La$_2$Rh$_2$Ag (P2/m), -2.4% (001) biaxial strain; r2SCAN+SOC; density of states N(E) averaged over approximately E$_F$ ± 0.2 eV 0.512 states/eV per atom
HfZrO4 (Pmmn), +0.75% shear strain between [010] and [100]; r2SCAN; lowest zone-center optical phonon frequency (negative if imaginary) 29.97 cm^-1